DFT results

Task: estimate the r²SCAN+D3(BJ) result for ordered Sn0.5Ge0.5Se2 (I-4, #82) ((3,3) superlattice).
Answer: optical absorption threshold at 10 per micron 2.325 eV, spectral reflectance at 589 nm 28.88 %, index of refraction n for 589 nm light 3.323, extinction coefficient k at 589 nm 0.032, index of refraction n for 193 nm light 1.865 and extinction coefficient k at 193 nm 1.761

Task: estimate the DFT-r2SCAN result for WCr2 (Fd-3m, #227).
Answer: electronic density of states near the Fermi level (within about 0.4 eV) 1.210 states/eV per atom

Q: What does rev-vdW-DF2 give for an isolated sheet of ordered GeSe0.5Te0.5 (remark: doubtful)?
A: The ionization potential is 4.25 eV.

Q: What does MS2 give for Mn2CoIn (F-43m, #216) (remark: not the ground state)?
A: The electronic density of states near the Fermi level (within about 0.4 eV) is 0.628 states/eV per atom, the spin polarisation near the Fermi level is -17.28 % and the maximum spin magnetic moment on a single atom is 3.453 Bohr magnetons.

Q: What does DFT-r2SCAN give for LaNiCu2 (R3m, #160)?
A: The lattice parameter along the a axis is 4.154 Å, the unit cell dimension c is 14.40 Å, the theoretical density is 7.515 g/cc, the avg. NN distance r_NN is 2.535 Å and the average distance between Ni and its 10 nearest neighbours is 2.707 Å.

Q: What does HSE06+D3(BJ) give for an isolated sheet of InSb2Se?
A: The electronic density of states near the Fermi level (within about 0.2 eV) is 0.532 states/eV per atom.

Q: What does DFT-PBEsol give for Sr6SnSiO2 (P4/mmm, #123) ((2,2) superlattice)?
A: The formation energy from the elements is -1.47 eV/atom.

Q: What does HSE06+BSE give for Mg2PN3 (Cmc21)?
A: The median energy of optical transitions is 8.591 eV.

Task: estimate the r²SCAN+SOC result for VPdIr4 (C2/m, #12).
Answer: computed band gap E_g 0.00 eV

Task: estimate the HLE17 result for Cu2CdGeSe2S2 (P-42m) (2 + 2 superlattice).
Answer: CBM effective mass 0.16 m_0

Q: What does DFT-PBEsol give for ScZr3P2 (I4mm, #107)?
A: The volume per atom is 17.9 Å3/atom.

Q: What does DFT-PBEsol give for SrMg2AsP (Cmmm) (1 + 1 superlattice) (remark: doubtful)?
A: The direction-averaged hole mass m_h (harmonic mean) is 0.426 m_0.